According to PBE, Al<sub>2</sub>GaN<sub>3</sub> (I4/mmm, tetragonal) has a m<sub>e</sub>* of 0.45 m_e. At the GLLB-SC level, HfPtSi (F-43m) (+1.2% biaxial strain in the (001) plane) (remark: doubtful) shows a m<sub>e</sub>* of 0.95 m_e. At the PBEsol level, Si<sub>2</sub>P<sub>2</sub>O (Cmc2<sub>1</sub>, orthorhombic) shows a m<sub>e</sub>* of 0.42 m_e. At the RPBE level, BN (F-43m) (+2% biaxial strain in the (111) plane, other dimensions held) shows a m<sub>e</sub>* of 0.39 m_e.